Crystal; Space group; System; Method; Result
Rb2NaZnF6; Fm-3m, cubic; at the lattice parameters of K2NaZnF6; HSE; computed band-gap energy 0.00 eV
Cs2NaCdF6; Fm-3m, cubic; P = 4 GPa; vdW-DF-C09; cell volume per atom 15.9 Å3/atom